{"compound": "SnSi5Ge6", "space_group": "P3m1", "method": "GFN1-xTB (tight binding)", "bulk modulus [GPa]": 72}
{"compound": "ordered Si2.5Ge0.5N4", "space_group": "Pm", "method": "PW91", "remark": "doubtful: it includes the strain energy of another functional's geometry", "formation energy [eV per atom]": -0.86}